First-principles data

We ran r2SCAN+D3(BJ) on ZrHf$_4$S$_5$Se$_5$ (#156) and found that its E$_{form}$ is -1.7 eV per atom. We ran rVV10 on TeSeO$_4$ (#26) and found that its E$_{form}$ is -0.9 eV per atom.